DFT results

## monoclinic HfO2 in P21/c, Y on Hf's site next to Y on Hf's site, charge -1, spin 1/2, about C1 symmetry, nucleus: Hf with 7 O at 2.04 to 2.26 Å, 3.89 Å from the atom with the most spin
DD-PBE0 on HSE06 geometries results
remark: a lower, rearranged state exists; the isotropic part lacks core polarization
isotropic ¹⁷⁷Hf hyperfine coupling a: -2.98 MHz
axial ¹⁷⁷Hf hyperfine coupling b (A∥ = a + 2b): -0.06 MHz

## transfer of an hfac ligand from adsorbed IrO(hfac) to the Ir(100) surface to leave adsorbed IrO, hfac: hexafluoroacetylacetonate
optB88-vdW//rev-vdW-DF2 results
remark: this method puts whole depositions too far uphill
reaction energy (each species adsorbed separately): -1.08 eV

## gaseous Al(iPr-amd)(C2H5)2, iPr-amd: N,N'-diisopropylacetamidinate
ωB97X-D3(BJ) results
dipole moment: 3.73 D

## amorphous Ga-Zn-O with Ga:Zn = 5:1, Ga atom (neighbours O at 1.83, 1.87 and 1.89 Å; H at 1.56 Å; nearest metal Ga at 3.01 Å; 1.56 Å from the defect) at an O vacancy with one H 3.9 Å away (charge +1; as H on metal; the missing O was bonded to 3 Ga; the metals nearest to the vacant site are Ga at 1.8 Å, Ga at 2.1 Å, Ga at 2.4 Å, Ga at 2.9 Å and Ga at 3.2 Å)
HSE06 ΔSCF on r2SCAN geometries results
remark: not checked against measurements; a learned potential made the glass; without the cell's charged background, about 0.2 eV higher per unit of positive charge
core-level Ga 2p binding-energy shift (relative to its element's mean in the defect-free film): 0.02 eV

## amorphous In-Ga-O with In:Ga = 1:5, Ga atom (neighbours O at 1.80, 1.85 and 1.86 Å; H at 1.68 Å; nearest metal Ga at 3.08 Å; 1.68 Å from the defect) at an O vacancy holding two H (charge 0; as two H on metals; the missing O was bonded to 3 Ga; nearest metals Ga at 1.9 Å, Ga at 2.0 Å, Ga at 2.1 Å, Ga at 3.7 Å and Ga at 3.9 Å)
LAK ΔSCF on r2SCAN geometries results
remark: not checked against measurements; a learned potential made the glass
core-level Ga 2p binding-energy shift (relative to its element's mean in the defect-free film): 0.28 eV

## an O vacancy near the interface of amorphous La2O3 on amorphous SiO2, 4.9 Å into the amorphous La2O3 from interface 2, at a site bonded to 4 La, Fermi level at the VBM of amorphous La2O3, against O2 molecules
HISS results
remark: one site in one model; the defect moves or rebonds away from this site; a lower structure may be missing; not checked against measurements
formation energy (charge +2): -2.44 eV

## In-Ga-Zn oxide (amorphous, 1:3:6 metal atomic ratio), Zn atom (with a share of the trapped electrons; neighbours O at 2.01, 2.16 and 2.20 Å; nearest metal Zn at 2.39 Å; 2.74 Å from the defect) at interstitial H (charge -1; as a hydroxyl; nearest metals Zn at 2.3 Å, Zn at 2.5 Å, Ga at 2.6 Å, Ga at 2.6 Å and Zn at 2.7 Å)
DFT (r2SCAN) results
remark: not checked against measurements; a learned potential made the glass; it may ionize in a larger cell; metals trap two of the electrons, and in HSE06 such forms are almost never as stable as charge +1; without the cell's charged background, about 0.2 eV higher per unit of positive charge; with the core hole its sign may differ
initial-state Zn 1s binding-energy shift (relative to its element's mean in the defect-free film): 0.56 eV
initial-state Zn 1s binding-energy shift (relative to the same atom without the defect): 0.27 eV

## wurtzite aluminium nitride in P6₃mc, hexagonal, Ga replacing Al paired with Y replacing Al, charge +1, spin 1/2, about C1 symmetry, nucleus: Al with 4 N at 1.85 to 1.91 Å, 1.91 Å from the atom with the most spin
DD-PBE0 on HSE06 geometries results
remark: the isotropic part lacks core polarization
isotropic ²⁷Al hyperfine coupling a: -26.2 MHz
axial ²⁷Al hyperfine coupling b (A∥ = a + 2b): 0.74 MHz

## CaF₂ (calcium difluoride) in Fm3̄m, cubic, Pt interstitial defect, each chemical potential set to the energy per atom of the pure element
hybrid DFT (HSE06) results
remark: a lower state may be missing; the guest may have taken a host atom's site; a hybrid suits this metal reservoir poorly; not checked against measurements
formation energy with Fermi level at valence band top (charge +4): -6.47 eV
formation energy with Fermi level at valence band top (charge +3): -4.35 eV

## non-crystalline ZrF₄, reaction Zr* + 4 F* + 3 Ga(NMe2)3(g) → Zr vacancy + ZrF(NMe2)3(g) + 3 GaF(NMe2)2(g) at a top Zr atom (originally bonded to 6 F), 1.39 nm^2 surface supercell
RPBE//r2SCAN+rVV10 results
remark: r2SCAN+rVV10 missed its lab check on which materials etch; one site of one small amorphous model
overall reaction energy per atom removed: 2.45 eV

## Ga substituting for Si near the SiO₂/GaN interfaces on both polar faces, interface 1 between GaN (Ga face, (0001)) and amorphous SiO₂, 5.9 Å into the SiO₂, 4 O nearest neighbours
DFT (r2SCAN) results
remark: one site in one model; shallow levels aren't counted
stable charge with the Fermi level at the VBM of GaN: 0.00 e
stable charge with the Fermi level at the CBM of GaN: -1 e

## bare Cu(111) surface, F atom (bonded to C; one of 3 alike) of intact adsorbed CF3I, adsorbed at a surface density of 1.14 × 10¹⁴ per cm²
r2SCAN+rVV10 results
bond length F-C: 1.33 Å
height above the adsorbate-free surface's top heavy atom: 4.9 Å

## monoclinic diarsenic triselenide in P2₁/c, monoclinic, B replacing As, site 4e (3 × Se, mean bond length 2.42 Å)
hybrid DFT (HSE06) results
remark: a charge may not be stable; a lower state may be missing
transition level below conduction band (0/-2): 0.00 eV

## hydroxylated (101) face of α-cristobalite SiO₂ with 4.9 OH nm⁻² present as single silanols, band of the O-H stretch of weakly hydrogen-bonded OH bonded to Si (the lower in wavenumber of 2 such; 4 modes per cell), supercell cross-section 1.6 nm²
rev-vdW-DF2 results
remark: such values missed their lab check in r2SCAN+rVV10
harmonic wavenumber (intensity-weighted mean): 3538 cm-1

## 3C-carborundum, B replacing C paired with B replacing Si, 3C polytype, charge -1, spin 1/2, about C3v symmetry, nucleus: Si with 3 C at 1.89 to 1.92 Å and 1 B at 1.93 Å, 1.93 Å from the atom with the most spin, mean of 3 alike
PBEsol on HSE06 geometries results
remark: the isotropic part lacks core polarization
isotropic ²⁹Si hyperfine coupling a: 8.62 MHz
axial ²⁹Si hyperfine coupling b (A∥ = a + 2b): -1.11 MHz

## amorphous In-Ga-O with In:Ga = 1:1, O atom (bonded to 1 In and 2 Ga; 3.11 Å from the defect) at two interstitial H from a split H2 (charge 0; as one H on metal and a hydroxyl; the metals nearest to either H are In at 1.8 Å, Ga at 2.3 Å, In at 2.7 Å, In at 2.7 Å and In at 2.8 Å)
LAK on r2SCAN geometries results
remark: such values missed their lab check; a learned potential made the glass
quadrupole coupling C_Q of ¹⁷O: 4.98 MHz

## diamond cubic Si in Fd-3m, Au on Si's site next to interstitial vanadium (V, which isn't a vacancy), net spin 2 μB at charge 0 and 3 μB at charge -1
DD-r2SCAN + one-dimensional multiphonon theory with HSE06 coupling results
remark: from an extrapolated curve; other routes probably dominate; such values missed their lab check badly, and real capture can be far faster
direct multiphonon capture cross-section at 300 K (electron capture at charge 0): 6.3e-19 cm²

## the reaction N2H4* → NH2NH* + H* on Ru(0001) precovered with 2.9 tmm per nm², 1.02 nm² cell, tmm: trimethylenemethane
optB88-vdW//rev-vdW-DF2 results
remark: the same calculation in rev-vdW-DF2 missed its lab check on clean surfaces' barriers; any barrier to entering the layer is left out
energy of the transition state relative to the gas-phase reactant: 0.17 eV

## RuTi in Pm3̄m, cubic, vacancy-mediated Ga diffusion, substituting for Ti, as a complex with a vacant Ti site
RPBE on r2SCAN geometries results
remark: not checked against measurements
solute-vacancy binding energy (positive if they attract): -0.15 eV

## amorphous Al2O3 on amorphous In3GaZn2O8, O atom (bonded to 1 Zn at 1.98 Å and 3 In at 2.11 to 2.34 Å; 4.7 Å from the defect's centre; 2.4 Å into the amorphous In3GaZn2O8 from the interface) at an O vacancy (charge 0; 5.2 Å into the amorphous In3GaZn2O8 from the interface) in a stack
PBEsol ΔSCF on HSE06 geometries results
remark: atoms' shifts narrowly missed their lab check; one small model of the interface
core-level O 1s binding-energy shift (relative to the mean line inside the amorphous In3GaZn2O8 without the defect): 0.12 eV
initial-state part of the O 1s shift (relative to the mean line inside the amorphous In3GaZn2O8 without the defect): 0.23 eV
final-state (screening) part of the O 1s shift (relative to the mean line inside the amorphous In3GaZn2O8 without the defect): -0.11 eV

## amorphous Ga-Zn-O with Ga:Zn = 1:1, O atom (of a hydroxyl; neighbours Zn at 1.94 Å (which has 4 O), Zn at 2.05 Å (6 O); H at 0.975 Å; 0.97 Å from the defect) at interstitial H (charge -1; as a hydroxyl; nearest metals Zn at 2.2 Å, Zn at 2.5 Å, Ga at 2.7 Å, Ga at 2.8 Å and Ga at 3.0 Å)
HSE06 ΔSCF on r2SCAN geometries results
remark: a learned potential made the glass; metals trap two of the electrons; without the cell's charged background, about 0.2 eV higher per unit of positive charge
core-level O 1s binding-energy shift (relative to its element's mean in the defect-free film): 0.47 eV

## Pt(111) with a quarter monolayer of O adsorbed at fcc hollows in a (2×2) pattern, surface O atom (bonded to Pt, and to Ru of the adsorbate; 0.9 Å above the adsorbate-free surface's top heavy atom) beside the adsorbed product of the step RuCp2 → Ru(C5H5)* + C5H5*, adsorbed at a surface density of 0.94 × 10¹⁴ per cm²
RPBE ΔSCF on r2SCAN+rVV10 geometries results
remark: its lab check passed, but had no case like this; the program warned about the relaxation's electronic state; the product may have lower forms
core-level O 1s binding energy (from the Fermi level, calibrated to one measured line): 529.66 eV

## SiH₃SiH₂* on Mo(110) with C5H5 preadsorbed at 2.3 nm⁻², cell cross-section 1.75 nm^2
RPBE//rev-vdW-DF2 results
remark: the same calculation in rev-vdW-DF2 missed its lab check on clean surfaces; an adsorbate has partly split; an adsorbed state may be short-lived; the clean surface's cell may differ in width
change in adsorption energy from the clean surface (positive if weaker): -0.50 eV

## Al₃Hf in I4/mmm, tetragonal, unsupported nanowire of diameter 1.15 nm with its axis along [100], made, tI8 D0₂₂ lattice, 24 atoms per period along the axis, as Al₁₈Hf₆
PBEsol on rescaled r2SCAN geometries results
remark: not checked against measurements; partly reconstructed from the ideal cut
excess energy over the bulk crystal (0 K): 0.795 eV/atom
excess energy per nominal surface area (0 K): 2.16 J/m²

## vacant O site near the boundary between non-crystalline La₂O₃ and non-crystalline HfO₂, a-HfO₂ side, 4.1 Å from interface 2, site with 3 Hf nearest neighbors
hybrid DFT (HSE06) results
remark: one site in one model
net spin moment (charge state +2): 0.00 μB
shortest distance across the vacancy, Hf-Hf (charge state +2): 3.67 Å

## SiH₃N(CH₃)₂* → N(CH₃)₂* + SiH₃* on silicon-terminated tetragonal WSi₂(112) with 18.5 preadsorbed W/nm², cell cross-section 1.24 nm^2
rev-vdW-DF2 results
remark: this method missed its lab check on clean surfaces' barriers; the barrier may be too high, as the path starts above the reactants' lowest state; the layer is metastable; it binds differently on the clean surface; further bonds break past the saddle
energy of the transition state less that on the clean surface, both relative to the gas: -2.28 eV

## reaction Ni(CH2CHCH2)(Cp)* → Ni(cyclo[CCHCHCHCH])(CH2CHCH2)* + H* on Ni-terminated δ-Ni2Si(100) (axes b < a < c) precovered with 22.9 Ni per nm², cell cross-section 1.05 nm^2
harmonic transition-state theory on optB88-vdW//rev-vdW-DF2 results
remark: the same calculation in rev-vdW-DF2 missed its lab check on clean surfaces' barriers; an adsorbate's ring lies on the surface, and has nearly left its metal; an adsorbed state may be short-lived; the program warned about an electronic state; may be too fast, as any rise to the separated fragments isn't counted
log10 of the forward rate constant in s⁻¹ (200 °C): 5.5
log10 of the forward rate constant in s⁻¹ (300 °C): 6.8
log10 of the forward rate constant in s⁻¹ (400 °C): 7.7

## CO dissociation to C* + O* on Ni/Si-terminated NiSi(111) at 8.6 CO nm⁻² precoverage, cell cross-section 1.16 nm^2
r2SCAN+rVV10//rev-vdW-DF2 results
remark: the same calculation in rev-vdW-DF2 missed its lab check on clean surfaces' barriers; the surface itself rearranges; the layer rearranges into a higher form than its reference, and a lower one may exist; the barrier may be far too high, as the path may not begin at the reactant's lowest pose
reverse activation barrier from the separately adsorbed products: 3.01 eV

## HfZrO₄ (hafnium zirconate) in P1̄, triclinic, Sc replacing Zr, alloy with ordered site occupancies
hybrid DFT (HSE06) results
remark: not checked against measurements
highest stable charge: 2 e
lowest stable charge: -1 e

## non-crystalline GeSe, reaction Ge-Ge + H2S → Ge-SH + H-Ge of one molecule with one Ge-Ge bond, reaction at one typical bond 2.72 Å long, with 2 Se and 1 Ge around the attacked germanium and 2 Se and 2 Ge around the outgoing one, whose remaining bonds lie 114°, 115° and 127° from the reacting bond
r2SCAN+rVV10 results
remark: not checked against measurements; a learned potential made the glass; other bonds change too; includes a lasting rearrangement of the glass
energy of the molecule beside the bond before it reacts (relative to the free gas and the empty glass): 0.92 eV

## splitting of the silicon model compound SiH(SiH₃)₂-SiH₃ at the Si-Si bond by the HF₂⁻ anion in water, with 6 extra explicit water molecules and 1 M etchant, via an associative route
LC-ωPBE-D3(BJ)/SMD//B3LYP-D4 results
remark: this method missed its lab check
Gibbs energy of the reactant complex relative to the separated reactants (25 °C): 33.1 kJ/mol
Gibbs energy of the first transition state relative to the separated reactants (Si-F forms, 25 °C): 83.4 kJ/mol
Gibbs energy of the first intermediate relative to the separated reactants (adduct, 25 °C): 75.7 kJ/mol
Gibbs energy of the second intermediate relative to the separated reactants (with the bond broken and a new group on the center, 25 °C): 129.2 kJ/mol
Gibbs energy of the third transition state relative to the separated reactants (2 H transfers, 25 °C): 132.2 kJ/mol
Gibbs energy of the product complex relative to the separated reactants (25 °C): -29.4 kJ/mol

## bare NiAl(110) surface, ordered monolayer of the thiol C8H18S (R-SH → RS* + ½ H2, R = octyl), 3.46 molecules/nm², 2 per cell
rev-vdW-DF2 results
remark: not checked against measurements
reaction energy per molecule (from the uncoated surface and the gas, negative if favourable): -1.79 eV
reaction energy per area (from the uncoated surface and the gas, negative if favourable): -6.2 eV/nm²
work function of the uncoated surface: 4.91 eV